crystal  symmetry  functional  energy of the lowest non-ferromagnetic order relative to the ferromagnetic state [meV per magnetic atom]
V<sub>4</sub>Si<sub>2</sub>O<sub>11</sub>  P1, #1  r2SCAN+U  -1
calcite-type vanadium(III) borate  -  DFT-PBE  37
Li4CaZnFe4O10  P1  DFT (r2SCAN)  -237.5
KMnRhS<sub>3</sub> (potassium manganese rhodium sulfide)  R3m, #160  DFT (r2SCAN)  -161
ferrosoferric oxide  I4<sub>1</sub>/amd, #141  r2SCAN+U  -102
Ba<sub>3</sub>Fe<sub>4</sub>CrO<sub>12</sub> (barium iron chromium oxide)  C2, #5  r2SCAN+U  -318
manganese trihydroxide  Cc, #9  r2SCAN+rVV10  28
ordered VI<sub>0.5</sub>Br<sub>1.5</sub>  Pc, #7  DFT (r2SCAN)  3.2
K<sub>2</sub>Cu<sub>3</sub>SiF<sub>12</sub>  Pn-3m, #224  r2SCAN+rVV10  -96
LiFeCoGe (lithium iron cobalt germanide)  F-43m, #216  DFT (r2SCAN)  130